Calculated properties

An added Sb atom (bonded to 3 C at 2.14 to 2.19 Å; 0.3 Å into the 4H-SiC from the interface at the Si face (0001) of 4H-SiC) at a Si dangling bond (backed by three C) with Sb in place of the Si (charge 0; 0.3 Å into the 4H-SiC from the interface at the Si face (0001) of 4H-SiC) in a stack of SiO<sub>2</sub> on the polar planes of SiC (4H polytype) was studied in hybrid DFT (HSE06) (remark: one small model of the interface), where its ground-state intrinsic atomic orbital charge q<sub>IAO</sub> of Sb equals 0.84 e.